Calculated properties

compound  symmetry  method  result
vacancy-ordered double perovskite Rb2TiCl6  Fm-3m  r2SCAN  VRH shear modulus G 8.35 GPa; Hill-averaged Young's modulus 21.24 GPa; elastic constant C11 23.20 GPa; elastic constant C12 11.68 GPa; elastic constant C44 10.71 GPa
LiZn₂Al₂  P4/nmm  PBE  calculated energy gap 0.00 eV